Simulation summary

crystal  case  method  remark  result
a-In<sub>2</sub>O<sub>3</sub>  In atom (bonded to 5 O; 3.93 Å from the defect) at an O vacancy (charge 0; the missing O was bonded to 4 In; nearest metals In at 1.6 Å, In at 1.8 Å, In at 2.2 Å, In at 2.5 Å and In at 3.6 Å)  DFT (r2SCAN)  such values missed their lab check, which had only other elements; a learned potential made the glass  indium-115 quadrupolar coupling C_Q 318 MHz; η<sub>Q</sub> 0.78
a-InGaZnO<sub>4</sub>  In atom (with a share of the trapped electrons; neighbours O at 2.06, 2.14 and 2.25 Å; nearest metal Ga at 2.68 Å; 2.27 Å from the defect) at an O vacancy (charge 0; the missing O was bonded to 1 In, 1 Ga and 2 Zn; nearest metals Ga at 1.8 Å, In at 2.3 Å, Zn at 2.5 Å, Zn at 2.5 Å and Zn at 3.2 Å)  DFT (r2SCAN)  such values missed their lab check, which had only other elements; a learned potential made the glass  indium-115 quadrupolar coupling C_Q -420 MHz; η<sub>Q</sub> 0.46
amorphous phase of In-Ga-Zn-O with 3:1:1 cation stoichiometry  In atom (bonded to 6 O at 2.03 to 2.46 Å), non-defective cell, melt-quench realization 1  HSE06 on r2SCAN geometries  such values missed their lab check, which had only other elements; a learned potential made the glass; the sign means little, as η is near 1  indium-115 quadrupolar coupling C_Q -317 MHz
amorphous phase of In-Ga-Zn-O with 2:1:1 cation stoichiometry  In atom (bonded to 5 O; 3.18 Å from the defect) at interstitial H (charge -1; as a hydroxyl; nearest metals Zn at 2.3 Å, In at 2.6 Å, In at 2.7 Å, In at 3.0 Å and In at 3.0 Å)  HSE06 on r2SCAN geometries  such values missed their lab check, which had only other elements; a learned potential made the glass; it may ionize in a larger cell; metals trap two of the electrons, and in HSE06 such forms are almost never as stable as charge +1  indium-115 quadrupolar coupling C_Q 237 MHz